First-principles data

When ScCo3Zn9 (C2/m) is calculated with r2SCAN, the N_3d(E<sub>F</sub>) of Sc in states/(eV·Sc atom) is 1.13, the N_3d(E<sub>F</sub>) of Co in states/(eV·Co atom) is 0.75 and the N_3d(E<sub>F</sub>) of Zn in states/(eV·Zn atom) is 0.010.
We ran r2SCAN on monoclinic Mn<sub>9</sub>Co<sub>4</sub>Ga<sub>11</sub> (Cm, #8) and found that its N_3d(E<sub>F</sub>) of Mn in states/(eV·Mn atom) is 0.57, its N_3d(E<sub>F</sub>) of Co in states/(eV·Co atom) is 0.69, its N_4s(E<sub>F</sub>) of Ga in states/(eV·Ga atom) is 0.042 and its N_4p(E<sub>F</sub>) of Ga in states/(eV·Ga atom) is 0.22.
We ran r2SCAN on tetragonal V<sub>5</sub>WRu<sub>2</sub> (I4/mmm, #139) and found that its N_3d(E<sub>F</sub>) of V in states/(eV·V atom) is 0.67, its N_5d(E<sub>F</sub>) of W in states/(eV·W atom) is 0.44 and its N_4d(E<sub>F</sub>) of Ru in states/(eV·Ru atom) is 0.35.
We ran r2SCAN on monoclinic Ca<sub>2</sub>Rh<sub>2</sub>Zn<sub>3</sub>Ga (Cm, #8) and found that its N_3d(E<sub>F</sub>) of Ca in states/(eV·Ca atom) is 0.26, its N_4d(E<sub>F</sub>) of Rh in states/(eV·Rh atom) is 0.34, its N_3d(E<sub>F</sub>) of Zn in states/(eV·Zn atom) is 0.008, its N_4s(E<sub>F</sub>) of Ga in states/(eV·Ga atom) is 0.063 and its N_4p(E<sub>F</sub>) of Ga in states/(eV·Ga atom) is 0.43.
When orthorhombic Y<sub>3</sub>NiB<sub>7</sub> (Cmcm, #63) is calculated with r2SCAN, the N_4d(E<sub>F</sub>) of Y in states/(eV·Y atom) is 0.52, the N_3d(E<sub>F</sub>) of Ni in states/(eV·Ni atom) is 0.72 and the N_2p(E<sub>F</sub>) of B in states/(eV·B atom) is 0.18.
When WSb2S (C2/m) is calculated with r2SCAN, the N_5d(E<sub>F</sub>) of W in states/(eV·W atom) is 0.25, the N_5s(E<sub>F</sub>) of Sb in states/(eV·Sb atom) is 0.012, the N_5p(E<sub>F</sub>) of Sb in states/(eV·Sb atom) is 0.13 and the N_3p(E<sub>F</sub>) of S in states/(eV·S atom) is 0.036.
We ran r2SCAN on hexagonal Hf<sub>10</sub>Ga<sub>3</sub>Sb<sub>3</sub> (P-62m, #189) and found that its N_5d(E<sub>F</sub>) of Hf in states/(eV·Hf atom) is 0.60, its N_4s(E<sub>F</sub>) of Ga in states/(eV·Ga atom) is 0.008, its N_4p(E<sub>F</sub>) of Ga in states/(eV·Ga atom) is 0.095, its N_5s(E<sub>F</sub>) of Sb in states/(eV·Sb atom) is 0.007 and its N_5p(E<sub>F</sub>) of Sb in states/(eV·Sb atom) is 0.069.
When Cu3SiSe2S2 (C2) is calculated with r2SCAN, the N_3d(E<sub>F</sub>) of Cu in states/(eV·Cu atom) is 0.86, the N_3p(E<sub>F</sub>) of Si in states/(eV·Si atom) is 0.051, the N_4p(E<sub>F</sub>) of Se in states/(eV·Se atom) is 0.92 and the N_3p(E<sub>F</sub>) of S in states/(eV·S atom) is 0.65.